Calculated properties

Crystal & Space group & System & Theory & Remark & Result \\
\hline
Mo₃Te₂Se₄ & - & 2D sheet & PBE & - & mean distance to the nearest neighbour 2.587 Å; height between the outermost atoms 3.779 Å; lattice constant a 5.873 Å; mean distance from Te to its 3 nearest neighbours 2.732 Å; mean distance from Se to its 3 nearest neighbours 2.546 Å \\
BaMnGe(100) & P4/nmm & d_slab = 5.9 Å & LDA & doubtful: this method may have relaxed the cell to another structure than the given one & mean distance to the nearest neighbour 2.624 Å; distance between the film's outermost nuclei 5.059 Å; shortest distance between two atoms 2.353 Å \\
K₂CuAs(010) & Cmcm & d_slab = 15.2 Å & PBE & - & mean distance to the nearest neighbour 2.807 Å; distance between the film's outermost nuclei 14.43 Å; shortest distance between two atoms 2.297 Å \\
RuGe₂(111) & Fm-3m & d_slab = 13.5 Å & PBEsol & - & mean distance to the nearest neighbour 2.488 Å; distance between the film's outermost nuclei 11.55 Å; shortest distance between two atoms 2.461 Å \\